Calculated properties

Q: What does a mean-field microkinetic model on RPBE//rev-vdW-DF2 (worse than guessing on published processes) give for thermal ALD of ZrSi2 on ZrSi2(021) with Si termination (lattice axes c < a < b), ZrCl4 then SiH4 then H2 (doses: 10 Pa for 2 s then 100 Pa for 10 s then 100 Pa for 10 s, with 5 s purges) (remark: this model missed its lab check; some by-products' volatility is assumed; no growth of ZrSi2; that may be false, as this functional puts deposition too far uphill)?
A: The net Si growth per cycle (400 °C) is 0.024 atoms/nm² and the net Zr growth per cycle (400 °C) is 0.016 atoms/nm².